Compound	System	Method	Remark	Et − Ev (+3/0), a-Al2O3 [eV]
single oxygen vacancy flanked by 2 N that substitute for 2 O, near the interface of amorphous Al2O3 on amorphous SiO2	depth in a-Al2O3 = 0.6 Å, relative to interface 1	HSE06	one site in one model; involves a charge at which two N have bonded as N2 or its anion; the defect moves or rebonds away from this site; includes a wider rearrangement of the stack; an unsure charge correction; this method missed its lab check	1.72